Q: What does r²SCAN+rVV10 give for orthorhombic Nd₂Pd₃Sb₄ (Pnma, no. 62) (remark: 4f moments left out)?
A: The magnetization M is 0.00 μ_B/atom.

Task: estimate the PBEsol result for rhombohedral Sb₂Te₃ (R3̄m, no. 166).
Answer: magnetization M 0.00 μ_B/atom

Q: What does HSE06 give for monoclinic Li₂Mn(SO₄)₂?
A: The magnetization M is 0.00 μ_B/atom.

Q: What does r²SCAN+U give for monoclinic CoGaGeO₅ (Cc, no. 9)?
A: The magnetization M is 0.00 μ_B/atom.

Task: estimate the r2SCAN result for Hf3O5 (P-1).
Answer: magnetization M 0.01 μ_B/atom

Task: estimate the r2SCAN result for tetragonal Cu₄WO₅ (P4₂nm, no. 102).
Answer: magnetization M 0.00 μ_B/atom

Q: What does r2SCAN give for orthorhombic AuGeN (Pca2₁, no. 29)?
A: The magnetization M is 0.00 μ_B/atom.

Q: What does r²SCAN+U+rVV10 give for hexagonal SnVF₄ (P6₃/mmc, no. 194) (remark: the magnetic order is undecided)?
A: The magnetization M is 0.00 μ_B/atom.

Q: What does r2SCAN give for orthorhombic YMo₂N₅ (Pbam, no. 55)?
A: The magnetization M is 0.00 μ_B/atom.

Task: estimate the r2SCAN result for orthorhombic SrCu₄O₃ (Pbcn, no. 60).
Answer: magnetization M 0.00 μ_B/atom

Q: What does r²SCAN+rVV10 give for Be4As2Te (P42/nmc)?
A: The magnetization M is 0.00 μ_B/atom.

Task: estimate the r2SCAN result for tetragonal SrAgAuGe (I4/mmm, no. 139).
Answer: magnetization M 0.00 μ_B/atom

Q: What does r²SCAN+U give for monoclinic Ni₂WO₅ (P2₁/c, no. 14)?
A: The magnetization M is 0.00 μ_B/atom.

Task: estimate the r2SCAN result for tetragonal CuMg₂GaS₄ (I4̄2m, no. 121).
Answer: magnetization M 0.00 μ_B/atom

Q: What does HSE06+D3 give for cubic IrV₂O₇ (Pa3̄, no. 205)?
A: The magnetization M is 0.10 μ_B/atom.

Q: What does r2SCAN give for orthorhombic Ti₂Pt₃Ag (Pmm2, no. 25)?
A: The magnetization M is 0.00 μ_B/atom.

Q: What does r²SCAN+rVV10 give for orthorhombic Nb₂SeO₆ (Immm, no. 71)?
A: The magnetization M is 0.00 μ_B/atom.

Q: What does r2SCAN give for Nb4Ge3 (P-3m1)?
A: The magnetization M is 0.00 μ_B/atom.

Task: estimate the r2SCAN result for rhombohedral Ge₆Sb (R3̄m, no. 166).
Answer: magnetization M 0.00 μ_B/atom

Q: What does r²SCAN+rVV10 give for hexagonal AgZnBSe₃ (P6₃/m, no. 176)?
A: The magnetization M is 0.00 μ_B/atom.

Q: What does r2SCAN give for rhombohedral Cu₃GaO₃ (R3̄m, no. 166)?
A: The magnetization M is 0.00 μ_B/atom.

Task: estimate the r2SCAN result for monoclinic HfTi₅C₆ (C2/m, no. 12).
Answer: magnetization M 0.00 μ_B/atom

Task: estimate the r2SCAN result for hexagonal ordered Sc₀.₇₅Al₀.₂₅N (P6₃mc, no. 186).
Answer: magnetization M 0.00 μ_B/atom

Q: What does HSE06+D3 give for rhombohedral As₂O₃ (R3m, no. 160)?
A: The magnetization M is 0.00 μ_B/atom.